Computed values

1. CuAuIn3 [P2/m]: MACE-MPA-0 (machine-learned potential) softest optical mode frequency at q = 0 (negative if unstable) 26.57 cm^-1
2. ordered Pb2SnSe2.5Te0.5 [P3m1]: PET-OMAD-S (machine-learned potential) softest optical mode frequency at q = 0 (negative if unstable) 25.02 cm^-1
3. W4GeC2As [P-6m2]: MACE-MPA-0 (machine-learned potential) softest optical mode frequency at q = 0 (negative if unstable) 46.54 cm^-1
4. CsNa2Bi [Fm-3m]: DFT (PBEsol) softest optical mode frequency at q = 0 (negative if unstable) 51.53 cm^-1
5. ThFe2Si2 [I4/mmm], ε_[100] = -2.4%, uniaxial: PET-OMat-S (machine-learned potential) softest optical mode frequency at q = 0 (negative if unstable) 129.8 cm^-1
6. ordered Cs1.5Rb0.5S [P-4m2]: DFT (PBEsol) softest optical mode frequency at q = 0 (negative if unstable) 37.97 cm^-1, average high-frequency dielectric constant 3.560, long-wavelength refractive index n_∞ averaged over polarisation directions 1.887, birefringence (n_e − n_o) 0.000
7. LaY4 [I4/m]: hybrid DFT (HSE06) softest optical mode frequency at q = 0 (negative if unstable) 44.24 cm^-1
8. Hf4Ru5Li [P4/mmm]: DFT (PBEsol) softest optical mode frequency at q = 0 (negative if unstable) 38.92 cm^-1
9. NbTi2Te6 [C2/m]: rVV10 softest optical mode frequency at q = 0 (negative if unstable) 60.21 cm^-1
10. Sc2Ti2O7 [Fd-3m]: CHGNet 0.3.0 (machine-learned potential) softest optical mode frequency at q = 0 (negative if unstable) -177.1 cm^-1
11. Ag3Cu5 [Cm]: PET-MAD-S 1.6 (machine-learned potential) softest optical mode frequency at q = 0 (negative if unstable) 56.00 cm^-1
12. WNi3 [Pm-3n]: EAM (force field) softest optical mode frequency at q = 0 (negative if unstable) 63.76 cm^-1
13. Pt3Ni4 [R3]: PET-OMat-S (machine-learned potential) softest optical mode frequency at q = 0 (negative if unstable) 99.99 cm^-1
14. ordered In0.2Al0.8P0.2As0.8 [R3m]: MACE-MPA-0 (machine-learned potential) softest optical mode frequency at q = 0 (negative if unstable) 39.66 cm^-1
15. Ti3NbAl2N2 [P3m1]: PET-MAD-S 1.6 (machine-learned potential) softest optical mode frequency at q = 0 (negative if unstable) 101.0 cm^-1
16. Pt5S [C2/m]: DFT (PBEsol) softest optical mode frequency at q = 0 (negative if unstable) -137.0 cm^-1